crystal  theory  remark  result
amorphous As29Ge28Se43  r²SCAN+rVV10  a learned potential made the glass; this method failed its lab check; its conductivities tend to be low  vibrational thermal conductivity at 600 K in the Allen–Feldman model 0.172 W/m·K
a-SiN0.613 (2.821 g/cc)  r²SCAN+rVV10  a learned potential made the glass; this method failed its lab check; its conductivities tend to be low  vibrational thermal conductivity at 600 K in the Allen–Feldman model 1.17 W/m·K
a-Sn–Si–W–O (21.8 at.% Sn, 8.1 at.% Si, 2.6 at.% W and 67.5 at.% O)  r²SCAN+rVV10  a learned potential made the glass; this method failed its lab check; its conductivities tend to be low  vibrational thermal conductivity at 600 K in the Allen–Feldman model 0.722 W/m·K
amorphous Si79Zr16Al5 oxynitride with 46% N  r²SCAN+rVV10  a learned potential made the glass; this method failed its lab check; its conductivities tend to be low  vibrational thermal conductivity at 600 K in the Allen–Feldman model 1.23 W/m·K
amorphous Al70Si25Zr5 oxide  r²SCAN+rVV10  a learned potential made the glass; this method failed its lab check; its conductivities tend to be low  vibrational thermal conductivity at 100 K in the Allen–Feldman model 0.491 W/m·K; vibrational thermal conductivity at 150 K in the Allen–Feldman model 0.750 W/m·K; vibrational thermal conductivity at 200 K in the Allen–Feldman model 0.946 W/m·K; vibrational thermal conductivity at 250 K in the Allen–Feldman model 1.09 W/m·K; vibrational thermal conductivity at 400 K in the Allen–Feldman model 1.33 W/m·K; vibrational thermal conductivity at 500 K in the Allen–Feldman model 1.41 W/m·K
a-La–Si–Zr–O (24.7 at.% La, 7.1 at.% Si, 5.6 at.% Zr and 62.5 at.% O)  r²SCAN+rVV10  a learned potential made the glass; this method failed its lab check; its conductivities tend to be low  vibrational thermal conductivity at 100 K in the Allen–Feldman model 0.384 W/m·K; vibrational thermal conductivity at 150 K in the Allen–Feldman model 0.507 W/m·K; vibrational thermal conductivity at 200 K in the Allen–Feldman model 0.590 W/m·K; vibrational thermal conductivity at 250 K in the Allen–Feldman model 0.645 W/m·K; vibrational thermal conductivity at 400 K in the Allen–Feldman model 0.727 W/m·K; vibrational thermal conductivity at 500 K in the Allen–Feldman model 0.752 W/m·K
a-Ti–Ta–Pb–Si–O (19 at.% Ti, 7.7 at.% Ta, 4 at.% Pb, 2.7 at.% Si and 66.6 at.% O)  r²SCAN+rVV10  a learned potential made the glass; this method failed its lab check; its conductivities tend to be low  vibrational thermal conductivity at 600 K in the Allen–Feldman model 1.02 W/m·K
a-GaGeTeSe (atomic ratio Ga:Ge:Te:Se = 19:25:10:46)  r²SCAN+rVV10  a learned potential made the glass; this method failed its lab check; its conductivities tend to be low  vibrational thermal conductivity at 100 K in the Allen–Feldman model 0.171 W/m·K; vibrational thermal conductivity at 150 K in the Allen–Feldman model 0.184 W/m·K; vibrational thermal conductivity at 200 K in the Allen–Feldman model 0.190 W/m·K; vibrational thermal conductivity at 250 K in the Allen–Feldman model 0.193 W/m·K; vibrational thermal conductivity at 400 K in the Allen–Feldman model 0.196 W/m·K; vibrational thermal conductivity at 500 K in the Allen–Feldman model 0.197 W/m·K
amorphous Si77H23 at 2.113 g/cm³  r²SCAN+rVV10  a learned potential made the glass; this method failed its lab check; its conductivities tend to be low  vibrational thermal conductivity at 600 K in the Allen–Feldman model 0.628 W/m·K
amorphous Nb71Te29 oxide  r²SCAN+rVV10  a learned potential made the glass; this method failed its lab check; its conductivities tend to be low  vibrational thermal conductivity at 600 K in the Allen–Feldman model 0.772 W/m·K
an amorphous solid of 70.0% TeO2, 20.0% WO3, 10.0% La2O3 by moles  r²SCAN+rVV10  a learned potential made the glass; this method failed its lab check; its conductivities tend to be low  vibrational thermal conductivity at 600 K in the Allen–Feldman model 0.560 W/m·K
a-Sn–Ga–Mg–O (23.1 at.% Sn, 9.7 at.% Ga, 3.2 at.% Mg and 64 at.% O)  r²SCAN+rVV10  a learned potential made the glass; this method failed its lab check; its conductivities tend to be low  vibrational thermal conductivity at 600 K in the Allen–Feldman model 0.949 W/m·K
a-Si–Zn–Al–O (25.6 at.% Si, 8.8 at.% Zn, 2.2 at.% Al and 63.4 at.% O)  r²SCAN+rVV10  a learned potential made the glass; this method failed its lab check; its conductivities tend to be low  vibrational thermal conductivity at 100 K in the Allen–Feldman model 0.418 W/m·K; vibrational thermal conductivity at 150 K in the Allen–Feldman model 0.563 W/m·K; vibrational thermal conductivity at 200 K in the Allen–Feldman model 0.663 W/m·K; vibrational thermal conductivity at 250 K in the Allen–Feldman model 0.735 W/m·K; vibrational thermal conductivity at 400 K in the Allen–Feldman model 0.863 W/m·K; vibrational thermal conductivity at 500 K in the Allen–Feldman model 0.909 W/m·K
a-Sn–Zn–O (28.3 at.% Sn, 7.5 at.% Zn and 64.2 at.% O)  r²SCAN+rVV10  a learned potential made the glass; this method failed its lab check; its conductivities tend to be low  vibrational thermal conductivity at 600 K in the Allen–Feldman model 0.908 W/m·K
a-La–Sc–O–N (40.1 at.% La, 2.1 at.% Sc, 46.8 at.% O and 11 at.% N)  r²SCAN+rVV10  a learned potential made the glass; this method failed its lab check; its conductivities tend to be low  vibrational thermal conductivity at 100 K in the Allen–Feldman model 0.422 W/m·K; vibrational thermal conductivity at 150 K in the Allen–Feldman model 0.541 W/m·K; vibrational thermal conductivity at 200 K in the Allen–Feldman model 0.615 W/m·K; vibrational thermal conductivity at 250 K in the Allen–Feldman model 0.661 W/m·K; vibrational thermal conductivity at 400 K in the Allen–Feldman model 0.726 W/m·K; vibrational thermal conductivity at 500 K in the Allen–Feldman model 0.744 W/m·K
a-BN (atomic ratio B:N = 68:32, 3.021 g/cc)  r²SCAN+rVV10  a learned potential made the glass; this method failed its lab check; its conductivities tend to be low  vibrational thermal conductivity at 100 K in the Allen–Feldman model 0.489 W/m·K; vibrational thermal conductivity at 150 K in the Allen–Feldman model 0.957 W/m·K; vibrational thermal conductivity at 200 K in the Allen–Feldman model 1.43 W/m·K; vibrational thermal conductivity at 250 K in the Allen–Feldman model 1.84 W/m·K; vibrational thermal conductivity at 400 K in the Allen–Feldman model 2.68 W/m·K; vibrational thermal conductivity at 500 K in the Allen–Feldman model 3.00 W/m·K